Computed values

Si–Si cleavage step involving two HF molecules in aqueous silicon etching (cluster model Si(SiH$_{3}$)$_{2}$(OH)-SiH$_{3}$), associative mechanism, 3 additional explicit waters, preformed etchant complex at 1 mol/L; ωB97M-V/SMD//B3LYP-D4 (remark: this method missed its lab check); E$_{elec}$(RC) rel. to isolated reactants: -31.7 kJ mol⁻¹; electronic energy of TS1 (Si–F bond formation and 3 H transfers) relative to the separated reactants: 10.0 kJ mol⁻¹; ΔE$_{el}$ (separated reactants → INT1 adduct): -1.2 kJ mol⁻¹; electronic energy of TS2 (Si–Si bond cleavage) relative to separated reactants: 44.2 kJ mol⁻¹; electronic energy of the second intermediate (bond cleaved, new group on the central atom) relative to the separated reactants: 42.0 kJ mol⁻¹; E(TS3) − E(separated reactants) for the step with 2 H transfers: 44.7 kJ mol⁻¹
antiperovskite La$_{3}$AlN, at the r2SCAN equilibrium geometry; r²SCAN+SOC + Boltzmann transport with a constant mean free path (remark: the same calculation in r2SCAN missed its lab check; without dispersion, so weakly bound layers or chains may lie too far apart); initial slope dρ_H/dB of the ordinary Hall resistivity at 295 K (negative if electron-like): -1.85 ×10⁻¹⁰ m³/C
hexagonal Ti$_{5}$Si$_{3}$ (space group P6$_{3}$/mcm, #193), titanium interstitial ($\mathrm{Ti_{i}}$); RPBE (remark: not checked against measurements; its lowest form is Ti on Si's site plus Si interstitial; uses lower magnetic states in which it wasn't relaxed); effective energy of formation of the defect at 300 °C, stoichiometric crystal: 2.50 eV; pair binding energy for Ti on Si's site and Si interstitial (energy cost of separating the pair): 0.43 eV
BaZnSn (space group P63/mmc), r2SCAN structure; LAK + Boltzmann transport with a constant mean free path (remark: not checked against measurements); three-axis-averaged transverse orbital Δρ/ρ(0) at Bℓ = 100 T nm (ℓ the mean free path): 1.5 %; three-axis-averaged transverse orbital Δρ/ρ(0) at Bℓ = 1000 T nm (ℓ the mean free path): 99 %; orbital LMR at B × MFP = 100 T nm (mean of three axes): 0.10 %; orbital LMR at B × MFP = 1000 T nm (mean of three axes): 2.8 %
polar orthorhombic (Pca21) HfO2 with Sr on 3.12% of the cation sites and compensating vacancies on 1.56% of the O sites, (111) film at -3% biaxial strain, one quasi-random Hf31SrO63 cell, lowest unconstrained path found for polarization reversal in 32 formula units; LDA (remark: not checked against measurements; the path passes a structure below both polar states); activation barrier for ferroelectric switching: 22.8 meV per formula unit
(2×1) Si(100) with Cl on every dimer atom, one each, etch step Cl2(g) → Cl (held as an anion, near the surface but with no covalent bond to it) + Cl (on the site's own Si and its neighbour Si), with the surface's Si-Si (the named bond) parted (the first reaction of Cl2 near the Si-Si dimer bond of (*Ge)2(*SiCl)SiCl; Ge in place of two of the site's Si neighbours), cell area 1.18 nm²; r²SCAN+rVV10; zero-point energy contribution to the activation energy from the adsorbed state: -0.01 eV; ΔZPE of the transition state relative to the separated reactants: 0.00 eV; ΔZPE_ads (before reaction): 0.01 eV; zero-point contribution to the reaction energy, referenced to the separated reactants and taken to the product: 0.03 eV
threefold-coordinated N with a dangling bond (bonded to three Al) near the Al$_{2}$O$_{3}$/Al$_{0.25}$Ga$_{0.75}$N(0001) interface, Al$_{0.25}$Ga$_{0.75}$N side, 1.3 Å from interface 2 (N-polar (000-1) Al$_{0.25}$Ga$_{0.75}$N/Al$_{2}$O$_{3}$), E$_{F}$ = 0 at the VBM of Al$_{0.25}$Ga$_{0.75}$N, molecular H$_{2}$ reservoir; HSE06 (remark: one site in one model; not checked against measurements); formation energy in charge state +1, referenced to the H-passivated site: 1.89 eV; formation energy in charge state 0, referenced to the H-passivated site: 2.56 eV; formation energy in charge state -1, referenced to the H-passivated site: 4.06 eV
Ti substituting for Rh at the Σ5 (310)[001] symmetric tilt grain boundary in CsCl-type RhAl, one solute atom per 0.84 nm²; RPBE (remark: not checked against measurements); energy of the solute at its most stable segregation site minus that on a substitutional site in bulk RhAl: -1.36 eV